Calculated properties

Task: estimate the rev-vdW-DF2//r²SCAN+rVV10 result for the reaction MoO2Cl2 → MoO2Cl* + Cl* at a full inhibitor layer of trimethoxy(propyl)silane (bound by Si(nPr)(OMe)3 + H* → SiC5H13O2* + CH4O; 2.5 per nm²), less one molecule per cell, on a-HfO2 with an OH site density of 6.7 sites/nm² (slab cell with a surface area of 1.19 nm²) (remark: not checked against measurements; one patch of a glass that a learned potential made).
Answer: energy change of reaction from isolated reactants to adsorbed products -1.16 eV

Q: What does scalar-relativistic LDA give for a neutral Rh atom interacting with a neutral Te atom in vacuum (head-on approach along the lowest potential curve found, at the stated c.m. energy) (remark: not checked against measurements)?
A: The distance of closest approach r0 at E = 1 eV is 1.821 Å, the distance of closest approach r0 at E = 3 eV is 1.764 Å, the distance of closest approach r0 at E = 10 eV is 1.639 Å, the distance of closest approach r0 at E = 30 eV is 1.459 Å, the distance of closest approach r0 at E = 100 eV is 1.212 Å and the distance of closest approach r0 at E = 300 eV is 0.966 Å.

Task: estimate the ωB97M-V//ωB97X-D3(BJ) result for the reactant complex of the gas-phase reaction Hf(MeCp)2(CH3)2 + Si(OH)2(OSiH3)2 → Hf(OSi(OH)(OSiH3)2)(MeCp)(CH3)2 + MeCpH (singlet; second reactant: a molecular model of a geminal silanol; surface modeled: silica; MeCpH: 1-methylcyclopentadiene) (remark: not checked against measurements).
Answer: H − H(separated reactants) at 298 K -32.5 kJ/mol

Task: estimate the r2SCAN result for Ta-site Sc at the energy barrier top for 1/2[1-11] shear on (110) in Ta in Im-3m.
Answer: Bader charge of Sc at the site nearest the fault plane 1.32 e, nearest-neighbor distance of Sc on the site nearest the fault plane 2.917 Å, net atomic charge of Sc from Bader analysis, far from the fault 1.35 e, Sc nearest-neighbour distance far from the fault plane 2.93 Å and relaxation volume at a bulk-like site far from the fault plane 3.6 Å^3

Q: What does DD-RSH-CAM give for Be on the Si site in sinoite (Si2ON2) (remark: this charge state isn't settled)?
A: The nearest-neighbor Be-O distance (charge state -1) is 1.55 Å, the displacement of Be from the lattice site in charge state -1 is 0.12 Å, the nearest-neighbor Be-O distance (charge state -2) is 1.58 Å and the displacement of Be from the lattice site in charge state -2 is 0.03 Å.

Task: estimate the r2SCAN result for a Ga atom (neighbours O at 1.84, 1.85, 1.86 and 1.87 Å; nearest metal Ga at 2.93 Å; 2.75 Å from the defect) at interstitial H (charge 0; as H on metal; nearest metals Ga at 1.8 Å, Ga at 2.3 Å, Ga at 2.7 Å, Ga at 3.0 Å and Ga at 3.0 Å) in amorphous Ga2O3 (remark: a learned potential made the glass; this form is never the stable one in HSE06).
Answer: local s spin magnetization inside the PAW sphere -0.003 electrons, p-orbital spin population in the atom's PAW sphere -0.004 electrons and local d spin magnetization in the PAW sphere 0.002 electrons

Q: What does ωB97M-V/SMD//B3LYP-D4 give for the aqueous cleavage of the B-O bond of B(OH)2-OPO(OH)2 (a cluster model of borophosphosilicate glass) by acid hydrolysis with H3O⁺ (associative alternative to the lowest reaction path identified, at 1 M etchant with 3 more explicit waters) (remark: this method missed its lab check; probably too high, as the hydronium must stay beside the bond)?
A: The Gibbs energy of activation at 25 °C taken as the largest increase from the reactants or any preceding minimum is 46.1 kJ/mol.

Task: estimate the DLPNO-CCSD(T)/CBS//B3LYP-D4 plus ωB97M-V/SMD solvation result for OH⁻-induced Si–C bond scission in SiF3–CH3 (low-k OSG cluster model) in aqueous solution (1 M etchant, 4 more waters treated explicitly, associative channel) (remark: this method missed its lab check).
Answer: Gibbs energy of activation at 25 °C taken as the largest increase from the reactants or any preceding minimum 145.7 kJ/mol and log10 of the Eyring rate constant per bond (s⁻¹) at 25 °C and 1 M etchant -12.7